DFT results

Formula	Space group	Case	Functional	Remark	Result
C2H6 on O-precovered Ir(111) (quarter monolayer, fcc hollows, 2×2 periodicity)	-	non-dissociative adsorption, θ = 0.98 nm⁻²	vdW-DF2	not checked against measurements	adsorption energy, negative when adsorption is favourable -0.28 eV
gas-phase silylation Ir(EtCp)(cod) + SiH4 → Ir(SiH3)(cod) + EtCpH	-	EtCpH: 1-ethylcyclopentadiene, cod: 1,5-cyclooctadiene	ωB97M-V//ωB97X-D3(BJ)	-	Eckart tunnelling correction κ for the highest-energy TS at 100 °C 1; Eckart tunnelling correction κ for the highest-energy TS at 200 °C 1; Eckart tunnelling correction κ for the highest-energy TS at 300 °C 1; Eckart tunnelling correction κ for the highest-energy TS at 400 °C 1
uncovered (111) face of copper	-	C atom (in C6H6N; bonded to H and 2 C; one of 4 alike) of the adsorbed product of the step aniline → NHPh* + H* (aniline dissociates at a bond to H), θ = 1.14 nm⁻²	RPBE ΔSCF on r2SCAN+rVV10 geometries	not checked against measurements; the product may have lower forms	work-function-corrected C 1s binding-energy shift (φ of the adsorbate-free surface added) relative to C bonded to H and 2 C in the free aniline molecule, with bonds of 1.39 and 1.40 Å to heavy atoms -1.02 eV
YF3(010) surface	-	reaction Y(C2H5)2* + F* → Y vacancy + YF(C2H5)2(g) at a top Y atom (originally bonded to 8 F), 1.66 nm² supercell	ωB97M-V//r2SCAN+rVV10	not checked against measurements	energy change on desorption of the etch product 6.22 eV
O-Hf3 dangling bond near the amorphous-HfO2/monolayer-MoS2 heterointerface	-	1.5 Å into the amorphous HfO2 from interface 2, Fermi level at the VBM of monolayer MoS2, against H2 molecules	HISS	one site in one model; the defect moves or rebonds away from this site; not checked against measurements	E_f from the H-passivated site, q = +1 1.92 eV
hexagonal Ru (ruthenium)	No. 194	complex formed by two interstitial carbon atoms, pair at 4.28 Å in a cell of 96 lattice sites, no bridging host atoms, 6 Ru in the first shell of each C	r²SCAN	not checked against measurements; may not be converged with the cell's size; may not be converged with the k-mesh	binding energy of the complex (positive if association is favoured) 0.031 eV
low-density a-InGaZnO4 model with ρ = 5.24 g·cm⁻³	-	O atom (neighbours Ga at 1.81 Å (which has 4 O), Zn at 1.93 Å (5 O), In at 2.20 Å (4 O); 2.78 Å from the defect) at interstitial H (charge -1; as H on metal; nearest metals In at 1.8 Å, In at 2.8 Å, Ga at 3.0 Å, Zn at 3.2 Å and In at 3.3 Å)	LAK ΔSCF on r2SCAN geometries	not checked against measurements; a learned potential made the glass; usually not the lowest form at this charge; includes a lasting rearrangement of the glass; without the cell's charged background, about 0.2 eV higher per unit of positive charge	O 1s core-level binding energy shift relative to the O average in the defect-free film -0.46 eV
non-crystalline In-Zn oxide of metal composition In:Zn = 5:1	-	Zn atom (bonded to 4 O at 1.92 to 1.97 Å), quenched structure 2, no defects	HSE06 on r2SCAN geometries	such values missed their lab check; a learned potential made the glass	⁶⁷Zn quadrupolar coupling constant C_Q -17.5 MHz
uncovered (110) face of molybdenum	-	reacted H2Se (split into Se (on Mo) and 2 × H (on Mo)), θ = 0.89 nm⁻²	r2SCAN on r2SCAN+rVV10 geometries	other products may be lower	work function with the adsorbate present 4.66 eV
the gas-phase dissociative ionization e⁻ + Si(OH)(OtBu) → Si(OtBu)⁺ + OH + 2 e⁻	-	-	B2GP-PLYP-D3(BJ)//ωB97X-D3(BJ)	not checked against measurements	minimum energy thermochemically required for the reaction at 0 K 11.05 eV
V_O point defect at the 180° DW on (110) in o-Hf0.5Zr0.5O2 (Pca2_1)	-	with the tetragonal pattern reversed and the polar layers in register, cations ordered in planes that alternate along c, charge +2, defect at (0.25, 0.75, 0.25) of the non-polar parent's cell, 3-fold O site, one defect per 74 Å² of wall, wall moving with oxygen crossing the cation plane	r2SCAN+rVV10	not checked against measurements; depends on the cell's width; a lower path may be missing; uncorrected for its images' field, which can attract the wall	E_a for the wall step through the defect, easier direction 0.251 eV; energy barrier for the DW to step through the point defect, hard direction of motion 1.127 eV; overall DW propagation barrier across the defect site (easier direction) 1.064 eV; overall DW propagation barrier across the defect site (harder direction) 1.127 eV
clean MgO(100)	-	one impact of a neutral 35 eV Ar atom, incident along the normal, on a line that passes 1.09 Å from O at the top and 1.11 Å from Mg at the top, slab at 0 K, depths below the host's highest atom, negative above it	r2SCAN molecular dynamics	the total energy wasn't well conserved; one trajectory, not a mean	potential energy change at 0.7 fs -0.03 eV; potential energy change at 5.5 fs -0.04 eV; potential energy change at 10.4 fs 0.11 eV; potential energy change at 15.2 fs 1.28 eV; potential energy change at 20.3 fs 7.09 eV; potential energy change at 24.6 fs 14.52 eV
hydroxylated monoclinic HfO2(-111), with 2.3 terminal OH and 2.3 bridging OH per nm²	-	C atom (bonded to 4 C) of intact adsorbed tBuCOOH, coverage 0.76 per nm²	PBEsol ΔSCF on r2SCAN+rVV10 geometries	its lab check passed, but had no case like this; at best metastable, as a reacted form is lower	C 1s XPS binding energy referred to the vacuum level of the surface before adsorption and calibrated to a single measured peak 290.78 eV
dissociation of adsorbed SiClF3 into SiClF2* and F* on Si-terminated CoSi2(111)	-	-	rev-vdW-DF2	this method missed its lab check	forward activation barrier from the adsorbed reactant 1.06 eV; transition-state energy relative to the gas-phase reactant 0.80 eV
4H-silicon carbide	-	(B(Si)–N(C)) defect complex, 4H polytype, charge 0, on the Si site with 4 C at 1.89 to 1.90 Å and the C site with 4 Si at 1.88 to 1.90 Å, atom: B with 3 C at 1.66 Å, part of the defect	HSE06 ΔSCF on r2SCAN geometries	such values missed their lab check, which had only other elements	B 1s binding energy minus that of boron substituting for silicon in charge state -1 1.23 eV
Hf2Si	I4/mcm	interstitial Hf, in an open site, not as a dumbbell, lowest such form found	RPBE + dilute-defect thermodynamics	not checked against measurements	E_f^eff (300 °C, stoichiometric) 7.27 eV; apparent defect formation energy at 300 °C, 0.2 at.% excess Hf 6.06 eV; apparent defect formation energy at 300 °C, 0.2 at.% excess Si 8.09 eV